Calculated properties

Within HSE06//r2SCAN+rVV10, O/GaAs(110) with 26.6 O atoms nm⁻² adsorbed on the originally clean surface (1.35 nm^2 surface supercell) (remark: a rebuilt layer, which a real surface needn't reach; r2SCAN+rVV10 missed its lab check on level shifts) is found to have a valence band maximum of the slab's upper half relative to vacuum of -5.65 eV and a LUMO level of the upper half of the slab relative to vacuum of -3.42 eV.
clean Si0.5Ge0.5(100)-p(2×2) with asymmetric dimers after uptake of 9.8 O/nm² (1.23 nm^2 surface supercell) was studied in HSE06//r2SCAN+rVV10 (remark: a rebuilt layer, which a real surface needn't reach; one random arrangement of the alloy; r2SCAN+rVV10 missed its lab check on level shifts), where its valence band maximum of the slab's upper half relative to vacuum equals -4.83 eV and its LUMO level of the upper half of the slab relative to vacuum equals -3.53 eV.
Within r2SCAN+rVV10, the initially bare anatase TiO2(101) surface at an adsorbed HCl coverage of 7.8 nm⁻² (1.16 nm^2 surface supercell) (remark: a rebuilt layer, which a real surface needn't reach) is found to have a valence band maximum of the slab's upper half relative to vacuum of -8.08 eV and a LUMO level of the upper half of the slab relative to vacuum of -5.91 eV.